First-principles data

trigonal NbHf4S8Te2 (space group #156) by rVV10 => mean atomic volume 23.7 Å³ per atom